Relaxed structures from a DFT study of one impact of a neutral 50 eV Ar atom on β-Si3N4(0001) with 6.0 OH and 6.0 NH per nm²; incident along the normal, aimed at a point 0.1 Å from the highest Si atom, on a line that passes 0.96 Å from O 1.2 Å above the top and 1.84 Å from H 1.1 Å above the top

They can include metastable forms, forms that only their symmetry keeps from distorting, and reference structures, such as a clean host or a free molecule. Many lattices were held, and may come from another functional. Learned potentials proposed many of the starting structures, and made any amorphous part.

A slab after an impact (34 H, 60 N, 8 O and 45 Si atoms), relaxed in r2SCAN with the first 60 atoms held:
147
Lattice="-6.5791 11.3953 0 -13.1581 0 0 0 0 22.3" pbc="T T F"
H -2.251 0.976 2
H -6.299 1.361 2
H -11.187 1.461 2
H -8.83 4.775 2
H -12.878 5.159 2
H -4.608 5.26 2
H -15.409 8.573 2
H -6.299 8.957 2
H -11.187 9.058 2
H -8.612 1.866 2.36
H -13.816 2.727 2.36
H -3.89 3.005 2.359
H -15.191 5.664 2.36
H -7.236 6.525 2.36
H -10.469 6.803 2.359
H -8.612 9.463 2.36
H -13.816 10.323 2.36
H -17.048 10.602 2.359
N -4.386 0 3.197
Si -2.672 0.212 3.197
Si -5.427 1.379 3.197
Si -11.638 2.207 3.197
N -13.362 2.392 3.197
N -8.549 2.426 3.197
N -4.406 2.779 3.197
N -10.965 3.798 3.197
Si -9.251 4.011 3.197
Si -12.006 5.177 3.197
Si -5.059 6.006 3.197
N -15.128 6.225 3.197
N -6.782 6.191 3.197
N -10.985 6.577 3.197
N -4.386 7.597 3.197
Si -15.83 7.809 3.197
Si -5.427 8.975 3.197
Si -11.638 9.804 3.197
N -13.362 9.989 3.197
N -8.549 10.023 3.197
N -17.564 10.375 3.197
N -8.772 0 4.649
N -2.173 1.02 4.649
N -11.188 1.372 4.649
N -6.376 1.406 4.649
Si -8.099 1.591 4.649
Si -14.31 2.42 4.649
Si -3.908 3.586 4.649
N -2.193 3.799 4.649
N -8.752 4.818 4.649
N -12.955 5.205 4.649
N -4.609 5.171 4.649
Si -14.678 5.389 4.649
Si -7.731 6.218 4.649
Si -10.487 7.384 4.649
N -8.772 7.597 4.649
N -15.331 8.617 4.649
N -11.188 8.969 4.649
N -6.376 9.003 4.649
Si -8.099 9.188 4.649
Si -14.31 10.017 4.649
Si -17.066 11.183 4.649
Si -11.649 2.23 6.043
N -4.389 0.013 6.129
Si -2.671 0.202 6.098
Si -5.434 1.404 6.111
N -13.376 2.391 6.103
N -8.556 2.409 6.089
N -4.388 2.8 6.111
N -10.969 3.81 6.141
Si -9.225 4 6.115
Si -12.001 5.207 6.106
Si -5.076 6.01 6.1
N -15.115 6.202 6.109
N -6.802 6.197 6.105
N -10.986 6.61 6.111
N -17.543 7.599 6.125
Si -15.82 7.795 6.104
Si -5.422 8.986 6.102
Si -11.648 9.816 6.099
N -13.371 9.98 6.096
N -8.542 10.014 6.1
N -17.562 10.391 6.099
N -11.175 1.377 7.48
N -6.382 1.444 7.549
N -2.161 0.996 7.559
Si -8.127 1.615 7.606
Si -14.319 2.391 7.566
Si -3.915 3.611 7.579
N -8.757 4.812 7.566
N -12.933 5.205 7.568
N -4.616 5.191 7.555
Si -14.657 5.386 7.58
Si -7.753 6.209 7.574
Si -10.494 7.423 7.575
N -15.312 8.59 7.554
N -11.196 9.008 7.568
N -6.356 9.04 7.559
Si -8.075 9.196 7.565
Si -14.321 10.007 7.553
Si -17.045 11.181 7.557
N -15.346 11.382 7.611
N -15.334 3.786 7.705
N -8.772 7.615 7.672
Si -11.555 2.411 8.732
Si -2.712 0.239 9.021
Si -5.489 1.405 9.034
N -13.23 2.385 8.963
N -8.695 2.374 8.978
N -4.42 2.757 8.988
Si -5.033 6.048 9.017
N -15.171 6.249 8.979
N -6.732 6.231 8.96
N -11.033 6.585 8.956
Si -15.835 7.838 9.033
Si -5.424 8.999 9.034
Si -11.631 9.848 9.014
N -13.333 10.034 8.976
N -8.6 10.061 8.973
N -17.607 10.41 8.977
Si -9.17 3.958 9.058
Si -12.015 5.226 9.05
N -4.413 0.048 9.176
N -10.934 3.861 9.22
N -17.537 7.635 9.158
H -13.525 3.091 9.65
H -15.651 5.628 9.639
H -9.075 9.416 9.611
H -13.634 10.796 9.597
H -3.651 2.661 9.657
H -7.07 6.901 9.659
H -16.929 10.465 9.741
H -10.519 6.818 9.804
H -7.419 1.828 10.021
H -4.724 4.26 10.241
H -14.435 9.042 10.185
H -7.165 9.579 10.2
O -2.222 1.097 10.334
H -1.264 1.272 10.33
O -6.535 1.388 10.278
H -7.792 5.102 10.32
O -4.514 5.216 10.329
H -13.732 5.765 10.293
O -15.339 8.683 10.336
O -11.09 8.987 10.321
O -6.41 8.966 10.339
O -8.729 4.83 10.366
O -12.995 5.117 10.351
H -11.08 9.516 11.135
